Simulation summary

Crystal & Symmetry & Theory & Result \\
\hline
FeNi6Pt5 & Immm & r²SCAN & magnetic moment 0.84 Bohr magnetons per atom \\
Zr-Rh-Pd compound Zr$_4$RhPd$_3$ & Pm, #6 & r²SCAN & ρ × λ (worst axis) 21.0 ×10⁻¹⁶ Ω m² \\
La$_2$GeSe & P4/mmm, #123 & r2SCAN+rVV10 & bulk modulus 67 GPa \\
Ba-Zn compound BaZn$_{12}$ & I4/mmm, #139 & r²SCAN & L* value 90; redness (a*) -1; b* -1; CIE 1976 a,b chroma 1 \\
scandium tantalate (ScTaO$_4$) & C2/c, #15 & r2SCAN shifted to the HSE06 gap & b-axis refractive index at 589 nm 2.12; refractive index for 589 nm light polarised at an angle of 59° to the a-axis 2.16; refractive index (589 nm, 17° from c) 2.25 \\
alpha-lanthanum sulfide & - & r2SCAN+rVV10 & c-axis hole mass m$_h$,c 0.61 m_0; hole effective mass along the a axis 1.1 m_0; b-axis hole effective mass 2.2 m_0 \\
PbHBrF$_2$ & P2$_1$/m, #11 & r²SCAN & EFG tensor eigenvalue V$_{zz}$ for Pb -9.07 ×10²¹ V/m²; η$_Q$(Pb) 0.99; EFG tensor eigenvalue V$_{zz}$ for H 2.50 ×10²¹ V/m²; η$_Q$(H) 0.00; H NQCC (absolute value) 0.172 MHz; max. NQR freq. (H) 0.129 MHz \\
Ba-Zn-Ga compound Ba$_4$ZnGa & P4/mmm, #123 & r2SCAN+rVV10 & bulk modulus 16 GPa \\
C32H28Cl2CuN4 & P-1 & r2SCAN+rVV10 & E$_{VBM}$ − E$_{VBM}$(opposite spin) 0.20 eV; E$_{CBM}$(opposite spin) − E$_{CBM}$ 1.66 eV \\
C$_{15}$H$_{12}$Cl$_2$N$_2$O$_2$ & P$\bar{1}$, #2 & r2SCAN+rVV10 & average electron effective mass 30.00 m_0 \\
CuCo2Fe3(PO4)6 & P1 & r2SCAN+U & magnetic moment 0.14 Bohr magnetons per atom \\
sodium lead plutonium selenide Na$_2$PbPuSe$_4$ & P2/m, #10 & r2SCAN+rVV10 & magnitude of the Pu spin magnetic moment with spin-orbit coupling 4.06 μ_B \\
Hg3ZrSe2Br6 & P21/c & r2SCAN+rVV10 & pressure derivative of the band gap -34.3 meV/GPa; calculated change in band gap per unit volumetric strain 0.80 eV; inverse volume compressibility 23.3 GPa \\
Zn$_2$VO$_3$(PO$_4$) & Cm, #8 & r²SCAN & average electron effective mass 6.50 m_0 \\
ScHf5Co6 & Cmmm & r²SCAN & cell volume per atom 15.8 Å³ per atom \\
KCdZn2(BO3)2F & P-31c & r²SCAN & mean Bader effective charge Q$_B$ of K 0.89 e; mean Bader effective charge Q$_B$ of Cd 1.39 e; mean Bader effective charge Q$_B$ of Zn 1.35 e; mean Bader effective charge Q$_B$ of B 2.41 e; mean Bader effective charge Q$_B$ of O -1.50 e; mean Bader effective charge Q$_B$ of F -0.82 e \\